Simulation summary

## a free-standing (101) film of 8 cation layers cut from polar orthorhombic (Pca21) Hf0.5Zr0.5O2, polar axis c, Hf and Zr in alternate planes, with 1 H2O taken up on each face and 1 × (H⁺ taken off on the positive face and H⁺ added on the negative face) per 37 Å² cell
r²SCAN+rVV10 results
remark: not checked against measurements
mean bond length of O bound to 2 cations (at the polarization's positive face): 2.02 Å
mean Bader charge of O bound to 2 cations (at the polarization's positive face): -1.28 e
mean bond length of O bound to 3 cations (at the polarization's positive face): 2.17 Å
mean Bader charge of O bound to 3 cations (at the polarization's positive face): -1.33 e
mean bond length of OH bound to 2 cations (at the polarization's positive face): 2.22 Å
mean Bader charge of OH bound to 2 cations (at the polarization's positive face): -0.70 e

## freestanding polar orthorhombic (Pmn2_1) HfO2 (011) slab with 8 cation layers, 3.4 × 5.1 × 3.8 Å cell setting, bare surfaces identified by the as-cleaved polarization direction
r²SCAN+rVV10 results
remark: not checked against measurements; the film left that phase as it relaxed, and what it became depends on the search; the phase may yet survive in DFT; a lower form may have been missed
mean bond length of O bound to 2 cations (at the polarization's positive face): 1.98 Å
mean Bader charge of O bound to 2 cations (at the polarization's positive face): -1.22 e
mean bond length of O bound to 3 cations (at the polarization's positive face): 2.13 Å
mean Bader charge of O bound to 3 cations (at the polarization's positive face): -1.33 e
mean bond length of O bound to 4 cations (at the polarization's positive face): 2.19 Å
mean Bader charge of O bound to 4 cations (at the polarization's positive face): -1.35 e

## substrate-free ultrathin film of anatase-type TiO2 (parent space group I41/amd, (100) orientation, 12 cation layers), uncovered surfaces
r²SCAN+rVV10 results
remark: not checked against measurements
mean bond length of O bound to 2 cations (at the face with the lower vacuum level): 1.83 Å
mean Bader charge of O bound to 2 cations (at the face with the lower vacuum level): -1.03 e
mean bond length of O bound to 3 cations (at the face with the lower vacuum level): 2.00 Å
mean Bader charge of O bound to 3 cations (at the face with the lower vacuum level): -1.25 e

## a free-standing (011) film of 8 cation layers cut from polar orthorhombic (Pca21) ZrO2, polar axis c, with 1 × (OH⁻ added on the positive face and H⁺ added on the negative face) per 38 Å² cell
r²SCAN+rVV10 results
remark: not checked against measurements
mean bond length of O bound to 2 cations (at the polarization's negative face): 2.07 Å
mean Bader charge of O bound to 2 cations (at the polarization's negative face): -1.31 e
mean bond length of O bound to 3 cations (at the polarization's negative face): 2.13 Å
mean Bader charge of O bound to 3 cations (at the polarization's negative face): -1.32 e
mean bond length of OH bound to 2 cations (at the polarization's negative face): 2.22 Å
mean Bader charge of OH bound to 2 cations (at the polarization's negative face): -0.72 e